r2SCAN predicts that B substituting for Al (B_Al) in YAG (yttrium aluminium garnet) [Ia-3d] (Wyckoff 24d, CN = 4 (O), d_avg = 1.77 Å) (remark: this charge state isn't settled) has a nearest-neighbour B–O distance, charge state +2 of 1.41 Å and a displacement of B from the lattice site in charge state +2 of 0.42 Å.

harmonic transition-state theory on r2SCAN+rVV10//rev-vdW-DF2 gives loss of a C atom from CCCC* to the Al/Sc-terminated Al3Sc(111) surface, leaving CCC* + C* (remark: the same calculation in rev-vdW-DF2 missed its lab check on barriers) a lg(k_fwd/s⁻¹) at 200 °C of -0.1, a lg(k_fwd/s⁻¹) at 300 °C of 2.3 and a lg(k_fwd/s⁻¹) at 400 °C of 4.0.

PBEsol gives rutile TiO2 ((111) film strained 50% of the way to the lattice of SnO2, space group Cc, the ideal rutile cell's axes a ≤ b, single domain at 0 K and fixed strain) (remark: the same calculation in r2SCAN+rVV10 missed its lab check; the cell is polar, so this may be a frozen ferroelectric's response; undoped rutile TiO2 comes out much too soft) an effective out-of-plane k value over ±1 MV/cm of 283, an induced out-of-plane polarisation at a field of 1 MV/cm, in the stiffer sense of 21.53 μC/cm² and an energy stored per unit volume at a through-thickness field of 1 MV/cm of the stiffer polarity of 9.00 J/cm³.

ωB97M-V/SMD//B3LYP-D4 with no outer waters predicts that the hydrated C3H6NO3⁻ ion in solution (singlet, protonated at alcohol O; ligand, in any protonation state: L-serinate) has an IAO charge on the most negative donor atom of -0.78 e and an IAO partial charge of the most positively charged hydrogen atom of 0.382 e.